Simulation summary

## tetragonal As2 La1 Ru2 (I4/mmm)
DFT (r2SCAN) results
density: 8.55 g/cm³
energy above competing phases: 8 meV/atom
cohesive energy: 5.32 eV/atom
states at Fermi level: 0.47 per eV per atom

## tetragonal Au2 Ra1 (I4_1/amd)
DFT (r2SCAN) results
density: 11.23 g/cm³
energy above competing phases: 11 meV/atom
cohesive energy: 3.51 eV/atom
states at Fermi level: 0.35 per eV per atom

## cubic Cl1 Cr1 Se1 (F-43m)
r2SCAN+rVV10 results
density: 4.26 g/cm³
energy above competing phases: 11 meV/atom
cohesive energy: 3.76 eV/atom

## rhombohedral Ge1 Hf2 N6 W1 (R3)
DFT (r2SCAN) results
density: 10.05 g/cm³
cohesive energy: 6.19 eV/atom

## tetragonal Ir1 Sc1 Sn4 (P4/nbm)
DFT (r2SCAN) results
density: 8.83 g/cm³
energy above competing phases: 81 meV/atom
cohesive energy: 4.38 eV/atom
states at Fermi level: 0.34 per eV per atom

## BiPoI (P-3m1)
r2SCAN+rVV10 results
density: 7.63 g/cm³
energy above competing phases: 11 meV/atom
cohesive energy: 2.50 eV/atom

## orthorhombic Ca1 S4 Sc2 (Cmcm)
r2SCAN+rVV10 results
density: 2.98 g/cm³
energy above competing phases: 10 meV/atom
cohesive energy: 5.57 eV/atom

## LiCuGe (P4/nmm)
r2SCAN+rVV10 results
density: 5.20 g/cm³
cohesive energy: 3.40 eV/atom
states at Fermi level: 0.413 per eV per atom

## K2MoSe4 (Pnma)
r2SCAN+rVV10 results
density: 3.82 g/cm³
energy above competing phases: 8 meV/atom
cohesive energy: 3.61 eV/atom

## cubic Lu2 Pd1 Rh1 (Fm-3m)
DFT (r2SCAN) results
density: 12.08 g/cm³
energy above competing phases: 14 meV/atom
cohesive energy: 5.52 eV/atom
states at Fermi level: 0.50 per eV per atom

## tetragonal Cl2 K1 Tl1 (P4/mmm)
optB86b-vdW results
density: 4.84 g/cm³
energy above competing phases: 18 meV/atom

## MoB2O6 (Cm)
r2SCAN+rVV10 results
density: 2.67 g/cm³
cohesive energy: 6.24 eV/atom

## cubic Ga1 Ir1 Li1 Sc1 (F-43m)
DFT (r2SCAN) results
density: 8.52 g/cm³
energy above competing phases: 52 meV/atom
cohesive energy: 4.60 eV/atom
states at Fermi level: 0.64 per eV per atom

## hexagonal Mn1 Se1 (P6_3/mmc)
r2SCAN+rVV10 results
density: 5.69 g/cm³
energy above competing phases: 14 meV/atom
cohesive energy: 4.00 eV/atom
experiment: Mn1 Se1 (Fm-3m): density = 5.55 g/cm³ (288 K), cohesive energy = 680 kJ/mol (heats of formation)

## tetragonal Ba1 Ca1 Hg1 (I4mm)
DFT (PBEsol) results
density: 5.84 g/cm³
states at Fermi level: 0.90 per eV per atom

## cubic Fe1 H6 Y2 (Fm-3m)
DFT (r2SCAN) results
density: 4.79 g/cm³
cohesive energy: 3.54 eV/atom
states at Fermi level: 0.052 per eV per atom

## tetragonal Cs1 Cu2 P1 (P4/nmm)
r2SCAN+rVV10 results
density: 4.87 g/cm³
energy above competing phases: 35 meV/atom
cohesive energy: 3.42 eV/atom

## orthorhombic Ag1 Br2 Rb1 (Cmcm)
r2SCAN+rVV10 results
density: 4.47 g/cm³
energy above competing phases: 25 meV/atom
cohesive energy: 2.93 eV/atom

## monoclinic Ga1 Rb1 Se2 (C2)
DFT (r2SCAN) results
density: 4.28 g/cm³
energy above competing phases: 73 meV/atom
cohesive energy: 3.24 eV/atom

## Zn4Sb2S7 (Cm)
r2SCAN+rVV10 results
density: 4.07 g/cm³
energy above competing phases: 73 meV/atom
cohesive energy: 3.25 eV/atom

## triclinic Cl10 Lu6 Pt1 (P-1)
r2SCAN+rVV10 results
density: 6.02 g/cm³
energy above competing phases: 60 meV/atom
cohesive energy: 4.93 eV/atom

## Tl-1212 TlBa2YCu2O7
r2SCAN+rVV10 results
density: 7.31 g/cm³
energy above competing phases: -8 meV/atom
cohesive energy: 5.16 eV/atom

## K2PdH4 (I4/mmm)
DFT (r2SCAN) results
density: 2.42 g/cm³
energy above competing phases: -42 meV/atom
cohesive energy: 2.52 eV/atom

## monoclinic Li2 O3 Sn1 (C2/c)
DFT (r2SCAN) results
density: 5.15 g/cm³
energy above competing phases: -49 meV/atom
cohesive energy: 4.55 eV/atom
experiment: Li2 O3 Sn1 (β, C2/c): density = 4.98 g/cm³ (single crystal, X-ray density, X-ray diffraction)